Simulation summary

In-Zn-O in the amorphous phase (In:Zn at. ratio 1:2), O atom (bonded to 3 In and 1 Zn; 3.99 Å from the defect) at interstitial H (charge -1; as H on metal; nearest metals Zn at 1.8 Å, In at 2.0 Å, In at 2.1 Å, Zn at 2.9 Å and Zn at 2.9 Å) by HSE06 on r2SCAN geometries (remark: such values missed their lab check; a learned potential made the glass; usually not the lowest form at this charge; includes a lasting rearrangement of the glass; the sign means little, as η is near 1) => quadrupole coupling C_Q of ¹⁷O -2.79 MHz
interstitial H in amorphous Ga-Sn oxide (Ga:Sn = 1:1), mean over sites by r²SCAN (remark: a learned potential made the glass; not checked against measurements; only 5 of 12 sites gave a value) => lowest single-hop barrier (charge -1, from H on metal to a hydroxyl) 0.52 eV
ordered Hf0.5Zr0.5O2 (No. 7), (Ga_Hf + Ga_Hf) complex, polar orthorhombic phase, Hf and Zr in alternate (001) planes, charge -2 by r²SCAN => Bader charge of O (one atom 1.1 Å from the defect's centre) -1.31 e, Bader charge of O (one atom 1.6 Å from the defect's centre) -1.28 e, Bader charge of O (mean over 2 atoms 2.5 Å from the defect's centre) -1.33 e, Bader charge of O (one atom 2.8 Å from the defect's centre) -1.32 e, Bader charge of O (mean over 3 atoms 2.9 Å from the defect's centre) -1.33 e, Bader charge of O (one atom 3.3 Å from the defect's centre) -1.32 e
In-Ga-Zn oxide (amorphous, 2:1:3 metal atomic ratio), O atom (bonded to 2 In and 1 Zn; 3.46 Å from the defect) at an O vacancy holding two H (charge +2; as one H on metal and a hydroxyl; the missing O was bonded to 1 Ga and 3 Zn; nearest metals Zn at 1.9 Å, Zn at 2.0 Å, Zn at 2.3 Å, Ga at 3.1 Å and Zn at 3.4 Å) by LAK on r2SCAN geometries (remark: such values missed their lab check; a learned potential made the glass) => quadrupole coupling C_Q of ¹⁷O -3.73 MHz